Simulation summary

Task: estimate the SCAN+rVV10 result for Hf<sub>4</sub>Te<sub>3</sub>SeH<sub>4</sub>I<sub>4</sub> (No. 160) (remark: doubtful: it includes the strain energy of another functional's geometry).
Answer: E<sub>mix</sub> (ref. HfTeHI and HfSeHI, both R3m) 2.323 meV atom⁻¹